{"compound": "Fr2O", "space_group": "R-3m", "system": "(0001) surface", "method": "HSE06, as a correction to r2SCAN+rVV10", "ionisation energy by HSE06 at the most stable face [eV]": 2.54, "electron affinity by HSE06 [eV]": 0.88}
{"compound": "(001)-oriented La2MgN4Si surface", "space_group": "P2_1/m", "method": "HSE06, as a correction to r2SCAN+rVV10", "ionisation energy by HSE06 at the most stable face [eV]": 3.16, "electron affinity by HSE06 [eV]": 1.33}
{"compound": "Ac16Ga8AsN23", "space_group": "P2", "system": "(101) surface", "method": "HSE06, as a correction to r2SCAN+rVV10", "ionisation energy by HSE06 at the most stable face [eV]": 3.28, "electron affinity by HSE06 [eV]": 1.26}
{"compound": "(001)-oriented B2F8Hg3S2 surface", "space_group": "I-4", "method": "HSE06, as a correction to r2SCAN+rVV10", "remark": "the crystal distorts in a learned potential", "ionisation energy by HSE06 at the most stable face [eV]": 10.29, "electron affinity by HSE06 [eV]": 8.66}
{"compound": "(100)-oriented CdHgLi4S8Sn2 surface", "space_group": "Pm", "method": "HSE06, as a correction to r2SCAN+rVV10", "ionisation energy by HSE06 at the most stable face [eV]": 6.62, "electron affinity by HSE06 [eV]": 3.83}
{"compound": "(0001)-oriented Ba6Na4Rb2Sr3Te12 surface", "space_group": "P-3m1", "method": "HSE06, as a correction to r2SCAN+rVV10", "ionisation energy by HSE06 at the most stable face [eV]": 1.74, "electron affinity by HSE06 [eV]": -0.88}
{"compound": "(0001)-oriented Cd2ClHOS surface", "space_group": "R-3m", "method": "HSE06, as a correction to r2SCAN+rVV10", "ionisation energy by HSE06 at the most stable face [eV]": 7.38, "electron affinity by HSE06 [eV]": 5.48}
{"compound": "Li2BaO2", "space_group": "P4/mbm", "system": "(001) surface", "method": "HSE06, as a correction to r2SCAN", "remark": "the crystal distorts in a learned potential", "ionisation energy by HSE06 at the most stable face [eV]": 3.13, "electron affinity by HSE06 [eV]": -0.69}